Simulation summary

Formula	Symmetry	Case	Functional	Remark	Result
gaseous HfCl(NH2)2	-	name: diamidochlorohafnium	ωB97M-V//ωB97X-D3(BJ)	-	Hf 5d character of the excess-electron orbital in the relaxed anion 44 %; Hf 6s character of the excess-electron orbital in the relaxed anion 43 %; fraction of the excess-electron orbital not spanned by the occupied free-atom shells at the anion equilibrium geometry 9 %; root-mean-square radius of the excess electron's orbital at the optimized anion geometry 2.4 Å
SnO2 (P42/mnm) with F on 1.56% of the O sites (8.6×10²⁰ cm⁻³)	-	periodic array of neutral dopants, at the undoped r2SCAN lattice, no spin-orbit coupling	TASK on r2SCAN geometries	not checked against measurements	rigid-band Fermi level above the CBM of the pristine host at the same electron density 1.036 eV; DOS(E_F) of the pristine host under equivalent rigid-band electron doping 1.5e+21 per eV per cm³
diamond cubic Si	Fd-3m	Mn on Si's site, charge -2, spin 5/2, about Td symmetry, nucleus: Mn with 4 Si at 2.43 to 2.44 Å, part of the defect and with the most spin	HSE	transition-metal guests' couplings missed their lab check; the orbital term is left out, and may be large	⁵⁵Mn Fermi contact parameter -47.9 MHz; ⁵⁵Mn anisotropic hyperfine coupling b (A∥ = a + 2b) 0.00 MHz
gaseous Pt(allyl)2	-	name: bis(allyl)platinum	ωB97M-V//ωB97X-D3(BJ)	the ion is at best metastable	C 2p character of the excess-electron orbital in the rearranged anion 38 %; Pt 6s character of the excess-electron orbital in the rearranged anion 29 %; Pt 5d character of the excess-electron orbital in the rearranged anion 11 %; weight of the added electron's orbital outside the occupied free-atom shells after rearrangement of the anion 19 %; excess-electron orbital RMS radius, rearranged anion 2.5 Å
gaseous Mn(OH)2	-	name: dihydroxomanganese	PBE0-D3(BJ)//ωB97X-D3(BJ)	not checked against measurements	vertical ionization energy 9.70 eV; adiabatic IE 9.16 eV; vertical electron affinity (VEA) 0.52 eV; adiabatic electron affinity EA_ad 0.67 eV; VDE of the anion 0.79 eV
hexagonal MoSi2	-	Co_i, μ_i = μ_i(pure element) for every species	HSE	an unsure finite-size correction; a lower state may be missing; a hybrid suits this metal reservoir poorly; not checked against measurements	formation energy (E_F = E_g/2) 2.08 eV; stable charge state q at midgap E_F -1 e; formation energy at the VBM for charge state -1 2.35 eV
F⁻ formation from gaseous CHF2Br by electron-induced ion-pair dissociation, leaving CHFBr⁺	-	-	B2GP-PLYP-D3(BJ)//ωB97X-D3(BJ)	not checked against measurements	0 K thermochemical threshold energy 9.87 eV
H–N bond cleavage in adsorbed NH on Cu(111), leaving H* and N*	-	-	harmonic transition-state theory on rev-vdW-DF2	this method missed its lab check on barriers	log10 k_f(200 °C) in s⁻¹ -7.5; log10 k_f(300 °C) in s⁻¹ -3.9; log10 k_f(400 °C) in s⁻¹ -1.3; log10 k_b (s⁻¹ per site, unit coverages) at 300 °C 6.1
isolated Ir⁰–Pb⁰ atom pair	-	zero of energy at infinitely separated atoms, lowest electronic state obtained	scalar-relativistic ωB97M-V	not checked against measurements	interaction potential at an internuclear distance of 1 Å 374.7 eV; interaction potential at an internuclear distance of 1.1 Å 240.0 eV
gas-phase conversion of MoF6 to MoF5I via protonolysis by HI with release of HF	-	-	PBE0-D3(BJ)//ωB97X-D3(BJ)	the same calculation in ωB97M-V missed its lab check on transition metals' reaction enthalpies	molar reaction enthalpy Δ_rH at T = 298 K 29.0 kJ mol⁻¹
Hdmap adsorbed on Ni/Si-terminated NiSi(010) (axes b < a < c)	-	Hdmap: 1-dimethylamino-2-propanol	rev-vdW-DF2	-	vibrational zero-point energy change accompanying adsorption 0.01 eV; net charge of the adsorbed species by Bader analysis -0.13 e; work function shift on adsorption at 1 adsorbate per 1.16 nm² -1.54 eV; ω_max of the adsorbate (harmonic) 3029 cm^-1
removal of one oxygen atom from an isolated VO2(OH) molecule to leave VO(OH)	-	-	PBE0-D3(BJ)//ωB97X-D3(BJ)	not checked against measurements	0 K bond dissociation energy 5.35 eV